First-principles data

Crystal; Space group; System; Method; Remark; Result
amorphous In-Ga-Zn oxide (In:Ga:Zn = 2:1:3); -; "Zn atom (bonded to 3 O; to 4 O without the defect; 2.66 Å from the defect) at an O vacancy (charge 0; the missing O was bonded to 2 In, 1 Ga and 1 Zn; nearest metals Ga at 1.7 Å, In at 2.1 Å, In at 2.4 Å, Zn at 2.7 Å and Zn at 2.9 Å)"; DFT-r2SCAN; "such values missed their lab check; a learned potential made the glass; it may ionize in a larger cell"; "QCC C_Q for Zn-67 56.0 MHz; asymmetry parameter of the nuclear quadrupole interaction 0.26"
Si-terminated TiSi(210) (unit cell with b < c < a) with an adsorbed layer of CN; -; slab area 0.97 × 10⁻¹⁴ cm² per cell; rev-vdW-DF2; "not checked against measurements; lies above a mixture of thinner and denser layers in rev-vdW-DF2"; adlayer energy of formation normalized per adsorbate, 10.3 adsorbates per nm², reference gases CH4, NH3 and H2 2.85 eV
hydroxylated monoclinic HfO2(-111), with 2.3 terminal OH and 2.3 bridging OH per nm²; -; "surface Hf atom (bonded to 6 O, and to F of the adsorbate; 1.9 Å below the adsorbate-free surface's top heavy atom) beside intact adsorbed CHF3, coverage 0.76 per nm²"; PBEsol ΔSCF on r2SCAN+rVV10 geometries; "its lab check passed, but had no case like this; less sure for a transition metal in a compound"; Hf 4f7/2 relative binding energy (substrate line set to zero) 0.24 eV
clean TiN(100); -; "C atom (bonded to 3 H and C; one of 2 alike) of intact adsorbed tricarbonyl(2,3-dimethylbutadiene)ruthenium, surface coverage 0.86 nm⁻²"; r2SCAN+rVV10; -; "C–H bond length 1.09 angstrom; bond length d(C-C) 1.50 angstrom; height above the topmost non-hydrogen atom of the adsorbate-free surface 4.0 angstrom"
am-Ta2O5 with a surface OH concentration of 4.7 per nm²; -; "surface O atom (bonded to 2 Ta; 3.0 Å below the surface's top heavy atom; one of 10 alike)"; HSE06 ΔSCF on r2SCAN+rVV10 geometries; "its lab check passed, but had no case like this; one small patch, and a learned potential made the glass; the surface is metastable, as it has a lower form"; "EB(O 1s) (E_vac = 0, calibrated to one experimental line) 535.36 eV; O 1s relative binding energy (substrate line set to zero) 0.04 eV"
monoclinic ZrO2; P2_1/c, monoclinic; zirconium-site lithium, net spin moment: 1 μB for charge 0, 0 μB for charge -1; DFT-HSE06; such energies were too low in their lab check; "vertical emission energy for radiative capture of an electron by the defect in charge state 0 2.09 eV; vertical photoionisation energy for electron release from charge state -1 5.11 eV"
gadolinium-doped Hf0.5Zr0.5O2 in the polar Pca2_1 phase, Gd on 6.25% of cation sites with compensating V_O on 1.56% of O sites; -; (111) epitaxial film, 0% biaxial strain, alloy modeled by one Hf15Zr15Gd2O63 SQS, polarization reversal of 32 formula units along the lowest path found without constraints; HSE06 on r2SCAN+rVV10 geometries; not checked against measurements; switching barrier Eb 38.1 meV per formula unit
low quartz (SiO2); -; silicon-site hafnium complexed with a missing oxygen atom, spin magnetic moments of 0 and 1 μB in charge states +2 and +1, respectively, metastable in charge state +1; DD-r2SCAN; "it has rearranged away from the named sites; one charge is never the lowest (negative U); an unsure charge correction; one vibration describes it poorly; such barriers missed their lab check, and real ones can be far lower"; Marcus hole-capture barrier, q = +1 2.34 eV
H-precovered Si(001)-(2×1), reaction site excepted, with one Ga atom as the nearest non-bonded top-layer neighbour of like type; -; reaction B2H6(g) → BH3* + BH3(g) (dissociative adsorption) at the two atoms of one dimer (bare Si and bare Si), Ga left uncapped by H, simulation cell 2.36 nm² in area; rev-vdW-DF2//r2SCAN+rVV10; not checked against measurements; "binding energy before reaction (negative if bound) -0.41 eV; ΔE_rxn from the separated reactants to the separated products -0.04 eV"
Mo; Im-3m; step along [01-1] (that of faces tilted towards (111)) on the (211) surface, unreconstructed, one layer high, from the vicinal (322) surface with terraces 9.0 Å wide; DFT-PBEsol; -; "reduction in step energy per period due to relaxation 105 meV; number of extra broken bonds per step period relative to the terraces (3.25 Å cutoff) 1.33; repeat distance along the step 4.42 angstrom; step height 1.28 angstrom"
polar orthorhombic (Pca21) HfO2 with Si on 6.25% of the cation sites; -; -1% biaxially strained (001) film, disorder represented by a single Hf30Si2O64 SQS, concerted polarization flip, polar and spacer layers exchanging roles; DFT (LDA); "the same calculation in r2SCAN+rVV10 missed its lab check; real films switch at far lower fields"; "theoretical intrinsic coercivity from the steepest slope of the polarization-reversal path, forward 10.7 MV/cm; intrinsic switching field from the maximum slope of the energy path, backward 11.1 MV/cm"
amorphous Al2O3 film surface with an areal OH density of 7.2/nm²; -; reaction O-H* + Hf(OiPr)4 → O-Hf(OiPr)3* + iPrOH (Hf(OiPr)4 = tetraisopropoxohafnium), surface cell area 2.22 nm², p = 10 Pa; transition-state theory on r2SCAN+rVV10; "not checked against measurements; an upper limit; one patch of a glass that a learned potential made; the slab has a lower form"; "Ea,des of the gaseous product at 250 °C (Arrhenius) 0.67 eV; log10 of the pre-exponential factor for product desorption in s⁻¹ at 250 °C 18.0; log10(k_des/s⁻¹) of the gaseous product at 250 °C 11.6"
reaction TiCpCl2* + Al(CH3)2Cl2* → Ti(CH3)CpCl2* + Al(CH3)Cl2* on Al-terminated Al3Ti(110); -; -; harmonic transition-state theory on optB88-vdW//rev-vdW-DF2; "the same calculation in rev-vdW-DF2 missed its lab check on barriers; only an estimate, as no saddle converged; further bonds break past the saddle"; "log10 of the forward rate constant in s⁻¹ at 200 °C, per site at unit coverages -8.1; log10 of the forward rate constant in s⁻¹ at 300 °C, per site at unit coverages -4.7; log10 of the forward rate constant in s⁻¹ at 400 °C, per site at unit coverages -2.2; log10 of the backward rate constant in site⁻¹ s⁻¹ at 300 °C and unit coverages -0.3"
*WCl6 + *Al → *WCl5 + *AlCl on W(110); -; -; harmonic transition-state theory on rev-vdW-DF2; "this method missed its lab check on barriers; a lower minimum lies just before the saddle; the saddle is mainly another motion than the bond's breaking; further bonds break past the saddle"; "log10 of the forward rate constant in s⁻¹ at 200 °C, per site at unit coverages 12.6; log10 of the forward rate constant in s⁻¹ at 300 °C, per site at unit coverages 12.6; log10 of the forward rate constant in s⁻¹ at 400 °C, per site at unit coverages 12.5"
zinc-blende GaAs; F-43m; Ti on Ga's site, in its lowest form at each charge; DD-r2SCAN; -; "relaxation volume for q = +1, EF at the VBM 5.8 Å^3; relaxation volume at charge +1, Fermi level at the bottom of the conduction band 24.1 Å^3; ∂E^f/∂ε_biax, (001) plane, tensile ε > 0, q = +1, EF = VBM -31 meV/%; formation energy change per unit tensile strain under [110] uniaxial stress, q = +1, EF at the valence band maximum -15 meV/%"
polar orthorhombic (Pca21) Hf0.5Zr0.5O2 with Ce on 6.25% of the cation sites; -; (111)-oriented film at -1% epitaxial strain, biaxial, one Hf15Zr15Ce2O64 special quasirandom structure, uniform switching through the t-phase; DFT (LDA); "the same calculation in r2SCAN+rVV10 missed its lab check; real films switch at far lower fields"; "theoretical intrinsic coercivity from the steepest slope of the polarization-reversal path, forward 10.6 MV/cm; intrinsic switching field from the maximum slope of the energy path, backward 11.6 MV/cm"
gaseous SiFCl; -; name: chlorofluorosilylene; r2SCAN-D4//ωB97X-D3(BJ); not checked against measurements; "EA (vertical) 0.72 eV; vertical detachment energy of the anion 1.15 eV"
Cu(111) (clean surface); -; "reaction Ru(EtCp)2 → C14H17Ru* + H* (by C-H scission; Ru(EtCp)2 = bis(ethylcyclopentadienyl)ruthenium) at a full inhibitor layer of ethanol (bound by EtOH → C2H5O* + ½ H2; 4.7 per nm²), less one molecule per cell,, 1.48 nm² of surface per supercell"; rev-vdW-DF2//r2SCAN+rVV10; "not checked against measurements; the inhibitors move aside, over an unknown barrier"; reaction energy before product desorption, relative to the separated reactants 0.03 eV
wet-chemical oxidation of the Ge-Ge bond in a Ge(GeH3)2F-GeH3 cluster representing germanium by aqueous PAA (peracetic acid); -; 3 additional explicit water molecules, 1 M etchant, single-step oxidation; PBE0-D3(BJ)/SMD//B3LYP-D4; "this method missed its lab check; ωB97M-V's barriers for Ge and SiGe are far above those from measured etch rates"; "activation free energy at 25 °C (largest rise from the reactants or any earlier minimum) 114.4 kJ/mol; log10(k_Eyring/s⁻¹) per bond at 25 °C with 1 mol/L etchant -7.2"
Ru(0001) (clean surface); -; "reaction Hf(NEtMe)4 → C12H31HfN4* + H* (by C-H scission; Hf(NEtMe)4 = tetrakis(ethylmethylamido)hafnium) at a full inhibitor layer of butanethiol (bound by BuSH → C4H9S* + ½ H2; 5.7 per nm²), less one molecule per cell,, surface cell area 1.57 nm², p = 10 Pa"; transition-state theory on rev-vdW-DF2//r2SCAN+rVV10; "not checked against measurements; assumes that the H is carried off; with estimated vibrations"; "log10 of the net turnover frequency in s⁻¹ at 150 °C, neglecting competing reactions -23.4; log10 of the net turnover frequency in s⁻¹ at 250 °C, neglecting competing reactions -20.3; log10 of the net turnover frequency in s⁻¹ at 350 °C, neglecting competing reactions -18.1"
In2O3 with an amorphous structure; -; "In atom (bonded to 5 O and 1 H; to 5 O without the defect; 2.21 Å from the defect) at an O vacancy holding one H (charge +1; as H on metal; the missing O was bonded to 4 In; nearest metals In at 2.0 Å, In at 2.5 Å, In at 2.6 Å, In at 3.0 Å and In at 3.7 Å)"; DFT-r2SCAN; "such values missed their lab check, which had only other elements; a learned potential made the glass"; "nuclear quadrupole interaction constant C_Q(¹¹⁵In) 320 MHz; asymmetry parameter of the nuclear quadrupole interaction 0.41"
gas-phase reaction GeH4 + H2O → GeH3(OH) + H2; -; -; r2SCAN-D4//PBE0-D3(BJ); "not checked against measurements; the barrier from the reactants' complex may be much higher"; enthalpy of activation at 298 K (one step, relative to separated reactants) 179.0 kJ/mol
PCl3 at the mono-H-terminated Si(111) surface, one H per topmost Si; -; molecular adsorption, coverage 0.87 nm⁻²; rev-vdW-DF2//r2SCAN+rVV10; not checked against measurements; binding energy to the surface (negative if bound) -0.33 eV
Cl_Si defect at a site 2.1 Å beneath the Ru/Si-terminated (110) surface of CsCl-structured RuSi; -; -; r2SCAN+rVV10 on rescaled rev-vdW-DF2 geometries; the same calculation in rev-vdW-DF2 missed its lab check on pure metals; "substitution energy ΔE_sub (Cl source: HCl gas minus 0.5 H2, Si sink: solid Si) 4.79 eV; impurity segregation energy, E(this site) − E(same site type 4.2 Å deep) -0.55 eV"